{"formula": "Nb-substituted Si site in an a-SiO2 stack with Ru(0001) electrodes on both sides and 1.1 more O per square nanometre", "case": "at interface 1, 2.5 Å from the electrode's outer plane, bonded to 4 O, 10.5×10¹³ per cm²", "xc": "r²SCAN", "remark": "one site in one model; not checked against measurements", "formation energy at the electrode's Fermi level (against bcc Nb and Si) [eV]": 0.09}
{"formula": "substitutional N at the O site in an amorphous HfO2 stack between TiN(001) electrodes", "case": "8.6 angstrom from the electrode's outer atomic plane at interface no. 1, inside non-crystalline HfO2, bonding partners 3 Hf, 8.6×10¹³ per square centimetre", "xc": "LAK", "remark": "one site in one model; not checked against measurements", "E^f at E_F of the metal electrode, vs. N2 and O2 molecules [eV]": 3.09}
{"formula": "interstitial F in a stack of orthorhombic Hf0.5Zr0.5O2 between TiN(111) electrodes", "case": "N = 6.3×10¹³ cm⁻², 1.1 Å from the electrode's outermost plane at interface 1", "xc": "HSE", "remark": "one site in one model; run without spin; not checked against measurements", "defect formation energy, E_F set by the metal electrode, μ from the total energy of the F2 molecule [eV]": -4.53}
{"formula": "oxygen vacancy in W(110)/a-HfO2/W(110) stack", "case": "mixed Hf/W site (1 Hf, 3 W), 1.3 Å from the electrode's outermost plane at interface 2, 8.8×10¹³ cm⁻²", "xc": "GGA-PBEsol", "remark": "one site in one model; not checked against measurements", "defect formation energy, E_F set by the metal electrode, μ from the total energy of the O2 molecule [eV]": 4.12, "energy change on transferring O from this site to an interstitial site within the gate metal (negative if favorable) [eV]": 4.03, "segregation energy of this site's O to the nearer interface (negative = segregation favored) [eV]": -0.58}
{"formula": "O vacancy in a stack of orthorhombic Hf0.5Zr0.5O2 between W(001) electrodes with 6.0 more O per nm²", "case": "sheet concentration of 7.5×10¹³ cm⁻² in orthorhombic-phase Hf0.5Zr0.5O2, 3.9 Å from the electrode's outer atomic plane at interface 2, site with bonds to 2 Hf and 1 Zr", "xc": "LAK", "remark": "one site in one model; includes a wider rearrangement of the stack; not checked against measurements", "defect formation energy, E_F set by the metal electrode, μ from the total energy of the O2 molecule [eV]": 4.19, "energy change on transferring O from this site to an interstitial site within the gate metal (negative if favorable) [eV]": 4.49, "segregation energy of this site's O to the nearer interface (negative = segregation favored) [eV]": 1.29}
{"formula": "La in place of Al in the a-Al2O3 stack between TiN(001) electrodes, with an added 5.2 O/nm²", "case": "8.9 angstrom from the electrode's outer atomic plane at interface no. 2, inside non-crystalline Al2O3, bonding partners 4 O, 8.6×10¹³ per square centimetre", "xc": "r²SCAN", "remark": "one site in one model; includes another atom's leaving its site; includes a wider rearrangement of the stack; not checked against measurements", "formation energy at the electrode's Fermi level (against double hcp La and fcc Al) [eV]": -0.54}
{"formula": "Mo(110)/m-HfO2(010)/Mo(110) stack with an interstitial H", "case": "electrode side of interface 1, 3.2 Å from the interface, 9.4×10¹³ /cm²", "xc": "HSE", "remark": "one site in one model; not checked against measurements", "defect formation energy, E_F set by the metal electrode, μ from the total energy of the H2 molecule [eV]": 0.34}
{"formula": "Si on Hf's site in a stack of monoclinic HfO2(001) between TaN(001) electrodes", "case": "2.5 Å from the electrode's outer plane at interface 1, at a site bonded to 1 N + 6 O, 7.5×10¹³ per cm²", "xc": "r²SCAN", "remark": "one site in one model; includes a wider rearrangement of the stack; not checked against measurements", "energy of formation with respect to silicon and hexagonal close-packed hafnium, evaluated at the electrode Fermi level [eV]": 3.62}
{"formula": "an O vacancy in a stack of amorphous HfO2 between Ru(0001) electrodes", "case": "2.2 Å from the electrode's outer plane at interface 1, at a site bonded to 3 Hf + 1 Ru, 10.5×10¹³ per cm²", "xc": "HSE", "remark": "one site in one model; includes a wider rearrangement of the stack; run without spin; not checked against measurements", "defect formation energy, E_F set by the metal electrode, μ from the total energy of the O2 molecule [eV]": 3.78, "energy change on transferring O from this site to an interstitial site within the gate metal (negative if favorable) [eV]": 4.85, "segregation energy of this site's O to the nearer interface (negative = segregation favored) [eV]": 0.29}
{"formula": "La in place of Al in the a-Al2O3 stack between TaN(001) electrodes, with an added 4.8 O/nm²", "case": "at interface 1, 2.6 Å from the electrode's outer plane, bonded to 4 O, 8.0×10¹³ per cm²", "xc": "r²SCAN", "remark": "one site in one model; includes a wider rearrangement of the stack; not checked against measurements", "formation energy at the electrode's Fermi level (against double hcp La and fcc Al) [eV]": -1.08}
{"formula": "substitutional F at the O site in amorphous SiO2 between two Pt(111) electrodes", "case": "mixed Pt/Si site (2 Pt, 1 Si), 2.2 Å from the electrode's outermost plane at interface 1, 9.9×10¹³ cm⁻²", "xc": "r²SCAN", "remark": "one site in one model; includes a wider rearrangement of the stack; not checked against measurements", "E^f at E_F of the metal electrode, vs. F2 and O2 molecules [eV]": -1.46}
{"formula": "C vacancy in a stack of monoclinic HfO2(001) between TaC(001) electrodes", "case": "N = 7.5×10¹³ cm⁻², inside the electrode at 4.4 Å from interface 1, first shell of 6 Ta", "xc": "GGA-PBEsol", "remark": "one site in one model; not checked against measurements", "formation energy at the electrode's Fermi level (against graphite) [eV]": 0.11}
{"formula": "interstitial O in a stack of amorphous HfO2 between Ti3AlC(001) electrodes", "case": "1.2 Å from the electrode's outer plane at interface 1, 7.2×10¹³ per cm²", "xc": "HSE", "remark": "one site in one model; run without spin; not checked against measurements", "defect formation energy, E_F set by the metal electrode, μ from the total energy of the O2 molecule [eV]": -4.72}
{"formula": "interstitial H in a heterostructure of monoclinic ZrO2(010) between TiN(001) electrodes carrying 5.5 extra O per square nanometre", "case": "at a distance of 10.9 Å from the surface atomic plane of the electrode at interface 1, within monoclinic ZrO2, areal concentration 9.2×10¹³ cm⁻²", "xc": "HSE", "remark": "one site in one model; only one void was searched; not checked against measurements", "defect formation energy, E_F set by the metal electrode, μ from the total energy of the H2 molecule [eV]": 0.90}
{"formula": "Pt(111)/m-HfO2(010)/Pt(111) stack with an interstitial O", "case": "N = 9.4×10¹³ cm⁻², 1.9 Å from the electrode's outermost plane at interface 1", "xc": "r²SCAN", "remark": "one site in one model; not checked against measurements", "defect formation energy, E_F set by the metal electrode, μ from the total energy of the O2 molecule [eV]": -2.53}
{"formula": "H interstitial in an Mo(110)/amorphous Al2O3/Mo(110) stack", "case": "distance 5.9 Å to the electrode's outermost atomic plane, interface 1, in the a-Al2O3 layer, 8.9×10¹³ cm⁻²", "xc": "r²SCAN", "remark": "one site in one model; only one void was searched; not checked against measurements", "defect formation energy, E_F set by the metal electrode, μ from the total energy of the H2 molecule [eV]": 0.53}
{"formula": "oxygen vacancy defect in an amorphous SiO2 capacitor with top and bottom TaN(001) electrodes and 4.0 more oxygen atoms per nm²", "case": "8.0 angstrom from the electrode's outer atomic plane at interface no. 2, inside non-crystalline SiO2, bonding partners 2 Si, 8.0×10¹³ per square centimetre", "xc": "HSE", "remark": "one site in one model; not checked against measurements", "defect formation energy, E_F set by the metal electrode, μ from the total energy of the O2 molecule [eV]": 5.23, "segregation energy of this site's O to the nearer interface (negative = segregation favored) [eV]": 1.92}
{"formula": "oxygen vacancy in an O-excess (1.8 nm⁻²) stack of amorphous SiO2 between Mo(110) electrodes", "case": "5.6 angstrom from the electrode's outer atomic plane at interface no. 1, inside non-crystalline SiO2, bonding partners 2 Si, 8.9×10¹³ per square centimetre", "xc": "HSE", "remark": "one site in one model; includes a wider rearrangement of the stack; not checked against measurements", "defect formation energy, E_F set by the metal electrode, μ from the total energy of the O2 molecule [eV]": 5.53, "energy change on transferring O from this site to an interstitial site within the gate metal (negative if favorable) [eV]": 4.92, "segregation energy of this site's O to the nearer interface (negative = segregation favored) [eV]": 1.57}
{"formula": "H interstitial in an W(110)/amorphous Al2O3/W(110) stack", "case": "distance 8.7 Å to the electrode's outermost atomic plane, interface 1, in the a-Al2O3 layer, 8.8×10¹³ cm⁻²", "xc": "r²SCAN", "remark": "one site in one model; a lone defect's would differ; only one void was searched; not checked against measurements", "defect formation energy, E_F set by the metal electrode, μ from the total energy of the H2 molecule [eV]": 1.30}